GGA-PBE run on CsMo3Se3 (space group P63/m) finished: volume = 27.1 Å³/atom
r²SCAN run on AsLiO2 (space group Pca21) finished: density = 3.45 g/cm³, energy above competing phases = 34 meV/atom, cohesive energy = 4.24 eV/atom